DFT results

1. orthorhombic nickel germanide: r2SCAN ΔE_f -0.28 eV/atom
2. tetragonal UPS (No. 129): PBEsol ΔE_f -1.20 eV/atom
3. hexagonal TlInSb₄ (No. 191), m/n superlattice, m = 1, n = 1: PBEsol ΔE_f 0.05 eV/atom
4. Zr2Ti2IrCu (Pmm2), 2 + 2 superlattice: HSE06 (remark: doubtful: it includes the strain energy of another functional's geometry) ΔE_f -0.38 eV/atom
5. Sr3Ca3Zn2 (Pmma), 2 + 2 superlattice: LDA (remark: doubtful: it includes the strain energy of another functional's geometry) ΔE_f 0.05 eV/atom
6. trigonal HfVSe₄ (No. 164): r2SCAN+rVV10 (remark: doubtful: it includes the strain energy of another functional's geometry) ΔE_f -1.15 eV/atom
7. orthorhombic Ni₂ZnHgGa₂ (No. 47), m/n superlattice, m = 1, n = 1: r2SCAN ΔE_f -0.15 eV/atom
8. tetragonal AuAlZn (No. 129), m/n superlattice, m = 1, n = 1: HSE06 (remark: doubtful: it includes the strain energy of another functional's geometry) ΔE_f -0.28 eV/atom
9. cubic UCo₄Sn (No. 216): HSE06 (remark: doubtful: it includes the strain energy of another functional's geometry) ΔE_f 0.34 eV/atom
10. tetragonal LuKF₄ (No. 123): PBEsol ΔE_f -3.65 eV/atom
11. rhombohedral AuSn₄Sb (No. 166): HSE06 (remark: doubtful: it includes the strain energy of another functional's geometry) ΔE_f 0.07 eV/atom
12. tetragonal BaAg₂Sb₂ (No. 139): HSE06 (remark: doubtful: it includes the strain energy of another functional's geometry) ΔE_f -0.57 eV/atom
13. hexagonal Ti₄ZnGaN₂ (No. 187), m/n superlattice, m = 1, n = 1: SOGGA ΔE_f -1.27 eV/atom
14. tetragonal MnFePt₂Ni₄ (No. 115), m/n superlattice, m = 1, n = 1: PBEsol ΔE_f -0.15 eV/atom
15. monoclinic Ba₃STeSe (No. 13), m/n superlattice, m = 2, n = 2: LDA (remark: doubtful: it includes the strain energy of another functional's geometry) ΔE_f -2.00 eV/atom
16. Cr2TiTe2Se2 (Cm), 1 + 1 superlattice: r2SCAN ΔE_f -0.79 eV/atom